Cu₃Fe₄O₁₂Zn (space group Im-3) by hybrid DFT (HSE06) → max. abs. magnetic moment per Fe atom (within atomic spheres) 3.87 μB